Pt5Pd2Zr (Fmmm, No. 69) / r2SCAN meta-GGA / abs(CQ) for Pd 12.8 MHz / highest nuclear quadrupole resonance frequency of palladium 3.76 MHz
AuSrSbTe3 (P21/m, No. 11) / r²SCAN+rVV10 / abs(CQ) for Au 69.9 MHz / highest nuclear quadrupole resonance frequency of gold 38.2 MHz
RuHgKCl6 (P312, No. 149) / r²SCAN+rVV10 / abs(CQ) for Hg 85.7 MHz / highest nuclear quadrupole resonance frequency of mercury 42.8 MHz / Vzz at the Ru nucleus 17.8 ×10²¹ V/m² / EFG asymmetry parameter η at the Ru site 0.07 / abs(CQ) for Ru 198 MHz / highest nuclear quadrupole resonance frequency of ruthenium 59.2 MHz
AuLa (Pnma, No. 62) / r2SCAN meta-GGA / abs(CQ) for Au 198 MHz / highest nuclear quadrupole resonance frequency of gold 108 MHz